{"formula": "Sc2Ga3BN6", "sg": "Cm", "case": "on the lattice of Sc2Al3BN6", "xc": "GGA-PBE", "⟨dNN⟩ [angstrom]": 1.834, "avg. NN distance at the Ga site (4 neighbors) [angstrom]": 1.952}
{"formula": "FeZn13", "sg": "C2/m", "case": "+1.5% biaxial strain in the (001) plane, other dimensions held", "xc": "r²SCAN", "⟨dNN⟩ [angstrom]": 2.553, "min. Fe–1NN distance [angstrom]": 2.514, "maximum first-shell Fe–neighbour separation r_max [angstrom]": 2.588}
{"formula": "β-platinum(II) iodide", "sg": "P2₁/c", "case": "[100]–[010] shear strain: +3%", "xc": "rev-vdW-DF2", "⟨dNN⟩ [angstrom]": 2.625, "min. I–1NN distance [angstrom]": 2.616, "maximum first-shell I–neighbour separation r_max [angstrom]": 2.664}
{"formula": "TaNbC₂", "sg": "P-6m2", "case": "(11-20) biaxial strain, ε∥ = +2.4%, ε⊥ = 0", "xc": "GGA-PBE", "⟨dNN⟩ [angstrom]": 2.306, "min. C–1NN distance [angstrom]": 2.303, "maximum first-shell C–neighbour separation r_max [angstrom]": 2.330}
{"formula": "InSbSe₂Te", "case": "ultrathin sheet", "xc": "LDA", "⟨dNN⟩ [angstrom]": 2.774, "z_max − z_min of the atomic positions [angstrom]": 6.964, "cell parameter a [angstrom]": 4.021, "lattice parameter b [angstrom]": 6.936, "avg. NN distance at the In site (6 neighbors) [angstrom]": 2.878}
{"formula": "Cu₂InGaSe₄", "sg": "I-4", "case": "uniaxially strained by +4.5% along [001], zero transverse strain", "xc": "GGA-PBEsol", "⟨dNN⟩ [angstrom]": 2.466, "min. In–1NN distance [angstrom]": 2.640, "maximum first-shell In–neighbour separation r_max [angstrom]": 2.640}
{"formula": "SnSSe", "case": "ultrathin sheet, in-plane εxx = εyy = +3%", "xc": "GGA-PBEsol", "⟨dNN⟩ [angstrom]": 2.649, "z_max − z_min of the atomic positions [angstrom]": 3.161, "min. Sn–1NN distance [angstrom]": 2.610, "maximum first-shell Sn–neighbour separation r_max [angstrom]": 2.720}
{"formula": "PtCoNi₂Si₄", "sg": "Pm", "case": "lattice fixed to that of PtPdNi₂Si₄", "xc": "GGA-PBEsol", "⟨dNN⟩ [angstrom]": 2.321, "avg. NN distance at the Co site (10 neighbors) [angstrom]": 2.515}
{"formula": "In₅GaAs₆", "sg": "P-4m2", "case": "lattice fixed to that of In₅GaSb₆", "xc": "r²SCAN", "⟨dNN⟩ [angstrom]": 2.803, "avg. NN distance at the As site (4 neighbors) [angstrom]": 2.812}
{"formula": "V₂WCN₂", "sg": "Amm2", "case": "(001) biaxial strain, ε∥ = +4.5%, ε⊥ = 0", "xc": "GGA-PBEsol", "⟨dNN⟩ [angstrom]": 2.131, "min. V–1NN distance [angstrom]": 2.107, "maximum first-shell V–neighbour separation r_max [angstrom]": 2.193}
{"formula": "Cd₃HgZn₂Se₆", "sg": "P3m1", "case": "(0001) biaxial strain, ε∥ = +1.5%, ε⊥ = 0", "xc": "GGA-PBE", "⟨dNN⟩ [angstrom]": 2.607, "min. Hg–1NN distance [angstrom]": 2.702, "maximum first-shell Hg–neighbour separation r_max [angstrom]": 2.718}
{"formula": "InAlS3", "sg": "P63/mmc", "case": "on the lattice of InAlSe3", "xc": "LDA", "⟨dNN⟩ [angstrom]": 2.541, "mean radius of the first coordination shell around the sulfur site [angstrom]": 2.628}
{"formula": "Pd5In", "sg": "Pmm2", "case": "on the lattice of Ag5In", "xc": "GGA-PBEsol", "⟨dNN⟩ [angstrom]": 2.805, "avg. NN distance at the Pd site (12 neighbors) [angstrom]": 2.903}
{"formula": "GeSi₃O₈", "sg": "Cmmm", "case": "uniaxially strained by -2.25% along [010], zero transverse strain", "xc": "GGA-PBE", "⟨dNN⟩ [angstrom]": 1.788, "min. Si–1NN distance [angstrom]": 1.778, "maximum first-shell Si–neighbour separation r_max [angstrom]": 1.822}
{"formula": "HfSnO₄", "sg": "Pc", "case": "lattice fixed to that of HfTiO₄", "xc": "GGA-PBEsol", "⟨dNN⟩ [angstrom]": 1.990, "avg. NN distance at the Sn site (5 neighbors) [angstrom]": 2.004}
{"formula": "CSi₅N₈", "sg": "I-4", "case": "uniaxially strained by -1.5% along [001], zero transverse strain", "xc": "GGA-PBEsol", "⟨dNN⟩ [angstrom]": 1.638, "min. C–1NN distance [angstrom]": 1.521, "maximum first-shell C–neighbour separation r_max [angstrom]": 1.521}
{"formula": "As₂Te₂Se", "sg": "R3m", "case": "lattice fixed to that of As₂Te₂S", "xc": "PBE+D3(BJ)", "⟨dNN⟩ [angstrom]": 2.757, "avg. NN distance at the Se site (3 neighbors) [angstrom]": 2.676}
{"formula": "RuCu", "sg": "P-6m2", "case": "lattice fixed to that of CoCu", "xc": "GGA-PBEsol", "⟨dNN⟩ [angstrom]": 2.461, "avg. NN distance at the Ru site (12 neighbors) [angstrom]": 2.495}
{"formula": "Pd4GeSi", "sg": "P-6", "case": "-1.5% biaxial strain in the (0001) plane, other dimensions held", "xc": "GGA-PBEsol", "⟨dNN⟩ [angstrom]": 2.457, "min. Si–1NN distance [angstrom]": 2.405, "maximum first-shell Si–neighbour separation r_max [angstrom]": 2.554}
{"formula": "platinum silicide (PtSi)", "sg": "P2₁3", "case": "lattice fixed to that of CoSi", "xc": "GGA-PBEsol", "⟨dNN⟩ [angstrom]": 2.256, "avg. NN distance at the Pt site (13 neighbors) [angstrom]": 2.530}
{"formula": "alpha-ZrSi", "sg": "Pnma", "case": "on the lattice of ZrGe", "xc": "GGA-PBEsol", "⟨dNN⟩ [angstrom]": 2.648, "avg. NN distance at the Si site (9 neighbors) [angstrom]": 2.752}
{"formula": "bismuth monotelluride (BiTe)", "sg": "P-3m1", "case": "[0001]–[1-100] shear strain: +1.5%", "xc": "PBE+D3(BJ)", "⟨dNN⟩ [angstrom]": 3.090, "min. Bi–1NN distance [angstrom]": 3.055, "maximum first-shell Bi–neighbour separation r_max [angstrom]": 3.253}
{"formula": "WTaTe₄", "sg": "P-6m2", "case": "(0001) biaxial strain, ε∥ = +3%, ε⊥ = 0", "xc": "rev-vdW-DF2", "⟨dNN⟩ [angstrom]": 2.793, "min. W–1NN distance [angstrom]": 2.773, "maximum first-shell W–neighbour separation r_max [angstrom]": 2.773}
{"formula": "AgIn", "sg": "P-6m2", "case": "uniaxially strained by +2% along [11-20], zero transverse strain", "xc": "GGA-PBEsol", "⟨dNN⟩ [angstrom]": 2.923, "min. In–1NN distance [angstrom]": 2.923, "maximum first-shell In–neighbour separation r_max [angstrom]": 3.255}
{"formula": "VMoN₂", "sg": "R-3m", "case": "lattice fixed to that of ZrMoN₂", "xc": "GGA-PBE", "⟨dNN⟩ [angstrom]": 2.216, "avg. NN distance at the V site (6 neighbors) [angstrom]": 2.201}
{"formula": "Ta₂TiC₃", "sg": "P-3m1", "case": "lattice fixed to that of Hf₂TiC₃", "xc": "GGA-PBE", "⟨dNN⟩ [angstrom]": 2.268, "avg. NN distance at the Ta site (6 neighbors) [angstrom]": 2.277}
{"formula": "GdYBr₆", "case": "ultrathin sheet, in-plane εxx = εyy = -1%", "xc": "GGA-PBE", "⟨dNN⟩ [angstrom]": 2.814, "z_max − z_min of the atomic positions [angstrom]": 3.256, "min. Br–1NN distance [angstrom]": 2.810, "maximum first-shell Br–neighbour separation r_max [angstrom]": 2.842}
{"formula": "Nb₂S₂TeSe", "sg": "R3m", "case": "(0001) biaxial strain, ε∥ = +1.5%, ε⊥ = 0", "xc": "PBE+D3(BJ)", "⟨dNN⟩ [angstrom]": 2.550, "min. Se–1NN distance [angstrom]": 2.628, "maximum first-shell Se–neighbour separation r_max [angstrom]": 2.631}
{"formula": "MoW3S8", "sg": "Imm2", "case": "+1.6% biaxial strain in the (001) plane, other dimensions held", "xc": "PBE+D3(BJ)", "⟨dNN⟩ [angstrom]": 2.405, "min. Mo–1NN distance [angstrom]": 2.407, "maximum first-shell Mo–neighbour separation r_max [angstrom]": 2.412}
{"formula": "Hf₂GeTiO₈", "sg": "P-42m", "case": "lattice fixed to that of Hf₂ZrTiO₈", "xc": "GGA-PBEsol", "⟨dNN⟩ [angstrom]": 1.917, "avg. NN distance at the Ge site (8 neighbors) [angstrom]": 2.212}
{"formula": "HfTi₃Si₂Ge₂", "sg": "Pm", "case": "uniaxially strained by -3.6% along [100], zero transverse strain", "xc": "GGA-PBE", "⟨dNN⟩ [angstrom]": 2.520, "min. Ti–1NN distance [angstrom]": 2.523, "maximum first-shell Ti–neighbour separation r_max [angstrom]": 2.893}
{"formula": "CdZn₇S₆Te₂", "sg": "P3m1", "case": "(11-20) biaxial strain, ε∥ = +1.5%, ε⊥ = 0", "xc": "GGA-PBEsol", "⟨dNN⟩ [angstrom]": 2.389, "min. Zn–1NN distance [angstrom]": 2.325, "maximum first-shell Zn–neighbour separation r_max [angstrom]": 2.655}